Simulation summary

## Hf<sub>2</sub>TiSSe<sub>5</sub> [P3m1]
DFT-r2SCAN results
computed E<sub>g</sub>: 0.19 eV